1. Si in Fd-3m, ordered alloy with Be on 1 of 16 Si sites, neutral Si15Be cell of symmetry F-43m, in shear on (111) along [11-2], other stresses relaxed: r2SCAN meta-GGA shear-induced dilatation at 42% shear strain -6.3 %
2. MgO in Fm-3m, in shear on (111) along [1-10], other stresses relaxed: r2SCAN meta-GGA (remark: past the first instability in r2SCAN) shear-induced dilatation at 17.5% shear strain 3.8 %, shear-induced dilatation at 21% shear strain 5.3 %, shear-induced dilatation at 24.5% shear strain 7.0 %, shear-induced dilatation at 26.2% shear strain 7.9 %, shear-induced dilatation at 28% shear strain 8.9 %, shear-induced dilatation at 31.5% shear strain 10.9 %
3. Ru in P63/mmc, under a constant hydrostatic pressure of 8 GPa, in tension along [0001], other stresses relaxed, stress and strain counted from the hydrostatic state: r2SCAN meta-GGA (remark: past the first instability in r2SCAN) ΔV/V_0 at 25% tensile strain 15.1 %
4. gallium arsenide in No. 216, in compression along [111], other stresses relaxed: r2SCAN meta-GGA (remark: past the first instability in r2SCAN) ΔV/V_0 at a compressive strain of 20% -10.1 %, ΔV/V_0 at a compressive strain of 22% -10.6 %, ΔV/V_0 at a compressive strain of 24% -10.8 %
5. TaN in Fm-3m, in tension along [111], other stresses relaxed: r2SCAN meta-GGA (remark: in r2SCAN the structure is unstable, or nearly so, even before it's strained) ΔV/V_0 at 45% tensile strain 21.6 %, ΔV/V_0 at 47.5% tensile strain 23.5 %, ΔV/V_0 at 50% tensile strain 25.4 %, ΔV/V_0 at 52.5% tensile strain 27.2 %, ΔV/V_0 at 55% tensile strain 29.1 %, ΔV/V_0 at 57.5% tensile strain 31.0 %
6. Al in Fm-3m, under a constant hydrostatic tension of 2 GPa, in tension along [111], other stresses relaxed, stress and strain counted from the hydrostatic state: r2SCAN meta-GGA ΔV/V_0 at 15% tensile strain 9.3 %
7. SiO2 in P3121, α-quartz structure, in uniaxial strain normal to (0001), lateral lattice held: r2SCAN meta-GGA ΔV/V_0 at 33% tensile strain 33.0 %, ΔV/V_0 at 36% tensile strain 36.0 %, ΔV/V_0 at 39% tensile strain 39.0 %, ΔV/V_0 at 40.5% tensile strain 40.5 %, ΔV/V_0 at 42% tensile strain 42.0 %, ΔV/V_0 at 42.8% tensile strain 42.7 %
8. gallium nitride in No. 186, ordered alloy with In substituting for 1 of 2 Ga atoms, wurtzite structure, neutral GaInN2 cell of symmetry P3m1, In fills whole (0001) planes, in tension along [0001], other stresses relaxed: r2SCAN meta-GGA ΔV/V_0 at 1% tensile strain 0.5 %, ΔV/V_0 at 2.5% tensile strain 1.3 %, ΔV/V_0 at 5% tensile strain 2.7 %, ΔV/V_0 at 7.5% tensile strain 4.3 %, ΔV/V_0 at 10% tensile strain 6.1 %, ΔV/V_0 at 12.5% tensile strain 8.2 %
9. ceria in No. 225, fluorite-type structure, in shear on (111) along [11-2], other stresses relaxed: r2SCAN meta-GGA shear-induced dilatation at 1.4% shear strain 0.0 %, shear-induced dilatation at 3.5% shear strain 0.1 %, shear-induced dilatation at 7% shear strain 0.3 %, shear-induced dilatation at 10.5% shear strain 0.7 %, shear-induced dilatation at 14% shear strain 1.2 %, shear-induced dilatation at 17.5% shear strain 1.9 %
10. aluminum nitride in No. 186, ordered alloy with Mn substituting for 1 of 8 Al atoms, wurtzite structure, neutral Al7MnN8 cell of symmetry P3m1, in shear on (10-10) along [-12-10], other stresses relaxed: r2SCAN meta-GGA shear-induced dilatation at 1.4% shear strain 0.0 %, shear-induced dilatation at 3.5% shear strain -0.1 %, shear-induced dilatation at 7% shear strain -0.2 %, shear-induced dilatation at 10.5% shear strain -0.5 %, shear-induced dilatation at 14% shear strain -1.0 %, shear-induced dilatation at 17.5% shear strain -1.7 %
11. titanium nitride in No. 225, under a constant hydrostatic pressure of 4 GPa, in shear on (110) along [1-10], other stresses relaxed, stress and strain counted from the hydrostatic state: r2SCAN meta-GGA (remark: past the first instability in r2SCAN) shear-induced dilatation at 14% shear strain 3.0 %, shear-induced dilatation at 17.5% shear strain 4.5 %, shear-induced dilatation at 21% shear strain 6.2 %, shear-induced dilatation at 24.5% shear strain 8.1 %, shear-induced dilatation at 28% shear strain 10.0 %
12. platinum dialuminide in No. 225, fluorite-type structure, in tension along [111], other stresses relaxed: r2SCAN meta-GGA (remark: past the first instability in r2SCAN) ΔV/V_0 at 17.5% tensile strain 4.0 %, ΔV/V_0 at 20% tensile strain 4.5 %, ΔV/V_0 at 22.5% tensile strain 5.2 %, ΔV/V_0 at 25% tensile strain 6.2 %, ΔV/V_0 at 27.5% tensile strain 7.4 %, ΔV/V_0 at 30% tensile strain 8.8 %
13. molybdenum in No. 229, in uniaxial strain normal to (111), lateral lattice held: r2SCAN meta-GGA ΔV/V_0 at 1.2% tensile strain 1.2 %, ΔV/V_0 at 3% tensile strain 3.0 %, ΔV/V_0 at 6% tensile strain 6.0 %, ΔV/V_0 at 9% tensile strain 9.0 %, ΔV/V_0 at 12% tensile strain 12.0 %
14. RuAl in Pm-3m, under a constant hydrostatic tension of 2 GPa, in shear on (110) along [001], other stresses relaxed, stress and strain counted from the hydrostatic state: r2SCAN meta-GGA (remark: run without spin, though a magnetic state lies lower at the highest stress; past the first instability in r2SCAN) shear-induced dilatation at 21% shear strain 2.7 %, shear-induced dilatation at 22.7% shear strain 3.1 %, shear-induced dilatation at 24.5% shear strain 3.5 %, shear-induced dilatation at 28% shear strain 4.4 %
15. tantalum in No. 229, under a constant hydrostatic pressure of 8 GPa, in shear on (112) along [-1-11], other stresses relaxed, stress and strain counted from the hydrostatic state: r2SCAN meta-GGA shear-induced dilatation at 1.4% shear strain 0.0 %, shear-induced dilatation at 3.5% shear strain 0.1 %, shear-induced dilatation at 7% shear strain 0.2 %, shear-induced dilatation at 10.5% shear strain 0.3 %, shear-induced dilatation at 14% shear strain 0.5 %
16. cobalt disilicide in No. 225, fluorite-type structure, in biaxial tension in (100), equal strains in the plane, free along its normal: r2SCAN meta-GGA (remark: past the first instability in r2SCAN) dilatation (V − V_0)/V_0 at ε_biaxial = 26% 39.7 %, dilatation (V − V_0)/V_0 at ε_biaxial = 28% 43.4 %, dilatation (V − V_0)/V_0 at ε_biaxial = 30% 47.2 %